| crystal | space group | case | functional | ΔE$_f$ [eV atom⁻¹] | experiment |
|---|---|---|---|---|---|
| ScPt2Al | Fm-3m | - | r2SCAN meta-GGA | -1.18 | - |
| Bi$_{24}$V$_2$O$_{41}$ (bismuth vanadium oxide) | P222, no. 16 | - | HSE06 hybrid DFT | -1.27 | - |
| ThHOCl | R-3m | - | HSE06+D3 | -2.52 | - |
| Ba8La15LuO32 | R-3m | - | HSE06 hybrid DFT | -3.26 | - |
| TiTa$_{44}$B$_{90}$ (titanium tantalum boride) | C2/m, no. 12 | - | r2SCAN meta-GGA | -0.69 | - |
| Cr$_7$RuN$_{16}$ (chromium ruthenium nitride) | P$\bar{6}$m2, no. 187 | - | r2SCAN meta-GGA | -0.21 | - |
| Ba$_3$VO$_5$ (barium vanadium oxide) | I4/mcm, no. 140 | - | HSE06 hybrid DFT | -2.80 | - |
| gadolinium orthogallate (GdGaO$_3$) | Pnma, no. 62 | - | r2SCAN meta-GGA | -2.94 | - |
| MnV$_2$O$_5$ (manganese vanadium oxide) | Cmcm, no. 63 | - | r²SCAN+U | -2.38 | - |
| ε-copper(I) antimonide | - | - | GGA-PBEsol | 0.07 | Cu3Sb (phase not stated): formation enthalpy -2.5 kcal/mol (298 K) |
| SrPd$_3$Zn$_2$ intermetallic | P6/mmm, no. 191 | - | r2SCAN meta-GGA | -0.68 | - |
| Ti$_2$CrB$_2$ (titanium chromium boride) | P4/mbm, no. 127 | - | r2SCAN meta-GGA | -0.67 | - |
| Hf$_{24}$VGe$_{15}$ (hafnium vanadium germanide) | Imm2, no. 44 | - | r2SCAN meta-GGA | -0.69 | - |
| thallium bismuth diselenide (TlBiSe$_2$) | I4$_1$/amd, no. 141 | nonmagnetic calculation | r2SCAN meta-GGA | -0.40 | - |
| AgZn$_2$InTe$_4$ (silver zinc indium telluride) | Pm, no. 6 | - | r²SCAN+rVV10 | -0.41 | - |
| Hf$_8$Ti$_8$Pd$_{48}$C (hafnium titanium palladium carbide) | P3m1, no. 156 | nonmagnetic calculation | r2SCAN meta-GGA | -0.69 | - |